First-principles data

| compound | symmetry | system | theory | calculated energy band gap [eV] |
|---|---|---|---|---|
| Cu8Ge | I4/mmm | (110) surface, 10.7 Å film | HSE06 | 0.0 |